Simulation summary

Within vdW-DF-cx, neutral H(i) in Ir2Fe (#11) (24-atom supercell, Ir-rich conditions) (remark: doubtful: it includes the strain energy of another functional's geometry) is found to have a formation energy of 0.5 eV.
Neutral H(i) in Al7Ag (#166) (32-atom supercell, Ag-rich conditions) was studied in DFT (PBEsol), where its formation energy equals 0.6 eV.
Within DFT (PBEsol), neutral In(i) in InZr4N3 (#194) (48-atom cell, μ_i = μ_i(pure element)) is found to have a formation energy of 4.1 eV.
A neutral La-on-Ba antisite in Ba2LaTaO6 (R-3) (30-atom cell, from the pure elements) was studied in MACE-MPA-0 (machine-learned potential), where its formation energy equals -0.4 eV.
Neutral V(O) (5-fold site) in C2BiO3 (#12) (36-atom cell, μ_i = μ_i(pure element)) was studied in HSE06+D3(BJ) (remark: doubtful: it includes the strain energy of another functional's geometry), where its formation energy equals 3.8 eV.
Neutral I(Ru) in RuI3 (ruthenium(III) iodide) (#162) (24-atom supercell, I-rich conditions) was studied in r²SCAN+D3(BJ) (remark: doubtful: the reference from which the result counts may be unsound), where its formation energy equals 0.2 eV.
Within DFT-LDA, a neutral H interstitial in PdF5 (C2/c) (36-atom cell, Pd-rich) (remark: doubtful: it includes the strain energy of another functional's geometry) is found to have a formation energy of -3.4 eV.
Within PET-OMat-S (machine-learned potential), neutral V(Ga) (site 1 of 4) in Ga4In4As7Sb (#6) (32-atom cell, μ_i = μ_i(pure element)) is found to have a formation energy of 2.3 eV.